First-principles data

orthorhombic ordered Sr0.5Ca0.5Se2 (space group Cmmm, orthorhombic) by BEEF-vdW => calculated band-gap energy 0.00 eV
tetragonal Rh2FeGe (space group I4/mmm, tetragonal), ++− spin pattern by DFT-PBEsol => calculated band-gap energy 0.00 eV